Within r2SCAN meta-GGA, interstitial C at the coincidence interface of B20 CoSi(001) with Ta-terminated WC-type TaN(0001) (most stable interstitial site, one solute atom per 1.54 nm², matched at 8:21 surface cells, rotated by 0°, TaN strained by -0.5% and -1.5%) (remark: not checked against measurements; an idealized interface, with no sites tried inside the TaN; the host has moments that may be an artifact; the interface was relaxed in a higher electronic state) is found to have a segregation energy from an interstitial site in bulk CoSi (negative if bound) of -3.79 eV.
interstitial fluorine at the coincidence boundary between B20-type CoSi(001) and the Ti-terminated TiN(111) surface (interfacial solute density of one atom per 1.15 nm², 6:15 surface cells in coincidence at 0°, TiN side strained by 1.5% and -2.4%) was studied in r2SCAN meta-GGA (remark: not checked against measurements; an idealized interface, with no sites tried inside the TiN; may not be fully relaxed; the host has moments that may be an artifact; the interface was relaxed in a higher electronic state), where its segregation energy from an interstitial site in bulk CoSi (negative if bound) (most stable site) equals -4.84 eV.